When intermetallic MoWPt4 [Pmmn] is calculated with DFT-r2SCAN, the calculated energy gap is 0.00 eV.
We ran PBEsol+SOC on plutonium oxyfluoride [P4/nmm] (remark: doubtful) and found that its calculated energy gap is 0.00 eV.
When In5GaP4As2 [Cm] is calculated with DFT-PBEsol, the calculated energy gap is 0.27 eV.
When a (010)-oriented surface of sodium indium oxide Na5InO4 [Pmmn] (3.8 Å slab) is calculated with HISS, the calculated energy gap is 2.62 eV.
When the intermetallic MnPt2Ni9(0001) surface [P-3m1] (18.6 Å slab) is calculated with DFT-r2SCAN, the calculated energy gap is 0.00 eV.
When In4NP3 [P3m1] is calculated with PBEsol+D3, the calculated energy gap is 0.00 eV.
When Cs2MgCrH6 [P-3m1] is calculated with LDA+SOC (remark: doubtful: the gap is so narrow that the bands may be crossed or inverted), the calculated energy gap is 0.06 eV.
We ran DFT-HSE06 on CsNpCuS3 [Cmcm] (remark: doubtful) and found that its calculated energy gap is 1.86 eV.
We ran DFT-HSE06 on the intermetallic MnFe2PdNi2(110) surface [P4/mmm] (3.7 Å slab) and found that its calculated energy gap is 0.00 eV.
When a (100)-oriented surface of hafnium niobium nitride HfNb4N5 [I4/m] (10.5 Å slab) is calculated with DFT-r2SCAN, the calculated energy gap is 0.00 eV.
We ran B1WC on SrPb2O2Br2 [P-1] and found that its calculated energy gap is 3.39 eV.
We ran DFT-HSE06 on intermetallic Mn2Fe5Co [P3m1] and found that its calculated energy gap is 0.00 eV.
We ran DFT-HSE06 on In2GaF6 [C2/m] and found that its calculated energy gap is 0.00 eV.
When MnIr3 [Pm-3m] is calculated with DFT-HSE06, the calculated energy gap is 0.00 eV.
When the magnesium vanadium germanide MgVGe [P4/nmm] is calculated with OFR2, the calculated energy gap is 0.00 eV.
When a (100)-oriented surface of yttrium zirconium germanide YZrGe [P4/nmm] (8.3 Å slab) is calculated with HSE12s, the calculated energy gap is 0.00 eV.
When the calcium copper selenide Ca4CuSe5 [Immm] is calculated with DFT-HSE06, the calculated energy gap is 0.00 eV.
When a (010) film of Ca2AlSi (about 11 Å thick (on the ordered crystal's own axes)) is calculated with DFT-r2SCAN, the calculated energy gap is 0.00 eV.
We ran WC on Y4N2STe2 [C2/m] and found that its calculated energy gap is 0.61 eV.
We ran DFT-HSE06 on the Rb5H3Cl2(010) surface [C2/m] (6.5 Å slab) (remark: doubtful: the cells may differ in a second way, such as a distortion that only some of them made, so their differences needn't come from the stated change) and found that its calculated energy gap is 3.41 eV.
When MgSnSi2O6 [R3] is calculated with r²SCAN+rVV10, the calculated energy gap is 3.25 eV.
When ZrTiAg [P4/nmm] is calculated with DFT-HSE06, the calculated energy gap is 0.00 eV.
When Be3Mn4Si3O12Se [P-43n] is calculated with HISS (remark: not the ground state), the calculated energy gap is 4.75 eV.
When a (010)-oriented surface of strontium calcium phosphide Sr2CaP4 [Fdd2] (8.6 Å slab) is calculated with GW (G0W0@PBEsol), the calculated energy gap is 2.12 eV.